According to r2SCAN meta-GGA, substitutional Se replacing the dangling-bond N of the Ga3 back-bonded site near a Si$_{3}$N$_{4}$–polar GaN interface (1.0 Å inside GaN from interface 2, Si$_{3}$N$_{4}$/GaN on the (000$\bar{1}$) N face) (remark: one site in one model; shallow levels aren't counted) has a stable defect charge at E$_{F}$ − E$_{V}$ = 0, with E$_{V}$ that of GaN of 2 e and a stable charge state for the Fermi level at the GaN conduction band minimum of 0.00 e.
According to r2SCAN meta-GGA, a missing aluminum atom near the interface of Al$_{0.5}$Ga$_{0.5}$N coherently grown on GaN(0001) (d = 1.0 Å into Al$_{0.5}$Ga$_{0.5}$N from interface 2, (000$\bar{1}$) N-face of GaN abutting Al$_{0.5}$Ga$_{0.5}$N, NN: 4 N) (remark: one site in one model; shallow levels aren't counted; the defect moves or rebonds away from this site) has a stable defect charge at E$_{F}$ − E$_{V}$ = 0, with E$_{V}$ that of GaN of 3 e and a stable charge state for the Fermi level at the GaN conduction band minimum of -3 e.
According to HISS, an N vacancy with added H and F near the interface of Al2O3 on GaN(0001) (1.5 Å inside GaN from interface 1, Al$_{2}$O$_{3}$/GaN on the (0001) Ga face) (remark: one site in one model; shallow levels aren't counted; its depth differs with its charge) has a stable defect charge at E$_{F}$ − E$_{V}$ = 0, with E$_{V}$ that of GaN of 3 e and a stable charge state for the Fermi level at the GaN conduction band minimum of -1 e.
According to r2SCAN meta-GGA, a near-interface O_i at the GaN(0001)/HfO$_{2}$ interface (1.0 Å into the amorphous HfO2 from interface 1, the Ga face, (0001), of GaN against HfO2, bonded to 2 Ga + 1 N at charge +2, bonded to 1 Ga + 2 Hf at charge -2) (remark: one site in one model; shallow levels aren't counted; includes a wider rearrangement of the stack; the defect moves or rebonds away from this site) has a stable defect charge at E$_{F}$ − E$_{V}$ = 0, with E$_{V}$ that of GaN of 0.00 e and a stable charge state for the Fermi level at the GaN conduction band minimum of -2 e.
According to TASK, an O vacancy near the interface of SiO$_{2}$ on the polar faces of GaN (interface 2, GaN (000$\bar{1}$) (N face)/amorphous SiO$_{2}$, d = 1.4 Å into the SiO$_{2}$) (remark: one site in one model; shallow levels aren't counted; includes a wider rearrangement of the stack) has a stable defect charge at E$_{F}$ − E$_{V}$ = 0, with E$_{V}$ that of GaN of 2 e and a stable charge state for the Fermi level at the GaN conduction band minimum of 0.00 e.